Calculated properties

tetragonal Ti5SiN8 in No. 82 by PBE => direction-averaged hole mass mh (harmonic mean) 1.595 m_0
α-lithium metaaluminate in No. 166 by PBE => direction-averaged hole mass mh (harmonic mean) 1.808 m_0